{"formula": "MoOCl4 adsorbed on Mo(110) precovered with 6.2 O per nm²", "case": "1.12 nm² cell", "xc": "optB88-vdW//rev-vdW-DF2", "remark": "the same calculation in rev-vdW-DF2 missed its lab check on clean surfaces; an adsorbed state may be short-lived; it may split as it lands", "adsorption energy (negative if bound) [eV]": -4.85, "change in adsorption energy from the clean surface (positive if weaker) [eV]": 1.13}